First-principles data

GGA-PBEsol predicts that AuS2Sb (#2) has a lowest optical phonon frequency at Γ (imaginary shown as negative) of 27.10 cm⁻¹.

PET-OMat-S (machine-learned potential) predicts that BaSn2Te3 (#15) has a lowest optical phonon frequency at Γ (imaginary shown as negative) of 25.63 cm⁻¹.